DFT results

compound & system & functional & remark & initial-state Zn 1s binding-energy shift (relative to its element's mean in the defect-free film) [eV] & initial-state Zn 1s binding-energy shift (relative to the same atom without the defect) [eV] \\
\hline
low-density amorphous InGaZnO4 (4.75 g/cm³) & Zn atom (bonded to 4 O; 3.29 Å from the defect) at an O vacancy holding two H (charge 0; as two H on metals; the missing O was bonded to 2 In, 1 Ga and 1 Zn; nearest metals Zn at 2.0 Å, Ga at 2.4 Å, In at 2.5 Å, In at 2.5 Å and Ga at 3.3 Å) & r2SCAN & not checked against measurements; a learned potential made the glass; with the core hole its sign may differ & -0.22 & 0.00 \\